Within PBE0-D3(BJ)//ωB97X-D3(BJ), the gas-phase dissociative electron attachment e⁻ + Ta(NtBu)(NH2) → Ta(NH2)⁻ + NtBu (remark: not checked against measurements) is found to have a thermochemical threshold energy at 0 K of 5.51 eV.
the gas-phase ion-pair formation e⁻ + WOCl4(PMe3) → WCl4(PMe3)⁺ + O⁻ + e⁻ was studied in r²SCAN-D4//ωB97X-D3(BJ) (remark: not checked against measurements), where its thermochemical threshold energy at 0 K equals 11.48 eV.
Within PBE0-D3(BJ)//ωB97X-D3(BJ), the gas-phase dissociative ionization e⁻ + SiMeBr → SiBr⁺ + CH3 + 2 e⁻ (remark: not checked against measurements) is found to have a thermochemical threshold energy at 0 K of 10.40 eV.
Within PBE0-D3(BJ)//ωB97X-D3(BJ), the gas-phase dissociative ionization e⁻ + Si(allyl)F3 → SiF3⁺ + allyl + 2 e⁻ (remark: not checked against measurements) is found to have a thermochemical threshold energy at 0 K of 12.66 eV.
Within ωB97M-V//ωB97X-D3(BJ), the gas-phase ion-pair formation e⁻ + MgHCl → MgCl⁺ + H⁻ + e⁻ (remark: not checked against measurements) is found to have a thermochemical threshold energy at 0 K of 9.90 eV.
Within r²SCAN-D4//ωB97X-D3(BJ), the process PFBr₂(g) + e⁻ → PFBr(g) + Br⁺(g) + 2e⁻ (remark: not checked against measurements) is found to have a thermochemical threshold energy at 0 K of 14.61 eV.
Within CCSD(T)//ωB97X-D3(BJ), electron-impact dissociative attachment of IrH₂F gas forming IrH₂ and F⁻ (remark: not checked against measurements) is found to have a thermochemical threshold energy at 0 K of 0.66 eV.
Within PBE0-D3(BJ)//ωB97X-D3(BJ), the gas-phase dissociative ionization e⁻ + Ir(EtCp)(CO)2 → Ir(EtCp)(CO) + CO⁺ + 2 e⁻ (remark: not checked against measurements; a ground state's spin is unsure) is found to have a thermochemical threshold energy at 0 K of 17.07 eV.
OH⁻ formation from Pb(OH)₄ by gas-phase DEA with loss of neutral Pb(OH)₃ was studied in B2GP-PLYP-D3(BJ)//ωB97X-D3(BJ) (remark: not checked against measurements), where its thermochemical threshold energy at 0 K equals 0.68 eV.
Within CCSD(T)//ωB97X-D3(BJ), the electron-attachment-induced dissociation of B₂Br₄ gas into the BBr₂⁻ anion and neutral BBr₂ (parent molecule: diboron tetrabromide) (remark: not checked against measurements) is found to have a thermochemical threshold energy at 0 K of 2.60 eV.
Within CCSD(T)//ωB97X-D3(BJ), the gas-phase DEA channel HfF(NH₃) + e⁻ → HfF⁻ + NH₃ (remark: not checked against measurements) is found to have a thermochemical threshold energy at 0 K of 0.74 eV.
the gas-phase DEA channel HfCl₃(NiPr₂) + e⁻ → HfCl₃⁻ + NiPr₂ was studied in PBE0-D3(BJ)//ωB97X-D3(BJ) (remark: not checked against measurements), where its thermochemical threshold energy at 0 K equals 3.01 eV.
the gas-phase dissociative ionization e⁻ + MoHCl2 → MoCl2 + H⁺ + 2 e⁻ was studied in ωB97M-V//ωB97X-D3(BJ) (remark: not checked against measurements), where its thermochemical threshold energy at 0 K equals 15.92 eV.
Within PBE0-D3(BJ)//ωB97X-D3(BJ), the gas-phase dissociative electron attachment e⁻ + TaCl5(PH3) → TaCl4(PH3)⁻ + Cl (remark: not checked against measurements) is found to have a thermochemical threshold energy at 0 K of 1.72 eV.
Within ωB97M-V//ωB97X-D3(BJ), the process RuClBr₃(g) + e⁻ → RuBr₃(g) + Cl⁺(g) + 2e⁻ (remark: not checked against measurements) is found to have a thermochemical threshold energy at 0 K of 15.45 eV.
the gas-phase ion-pair formation e⁻ + Ti(OMe)3(SMe) → Ti(OMe)2(SMe)⁺ + OCH3⁻ + e⁻ was studied in B2GP-PLYP-D3(BJ)//ωB97X-D3(BJ) (remark: not checked against measurements), where its thermochemical threshold energy at 0 K equals 9.23 eV.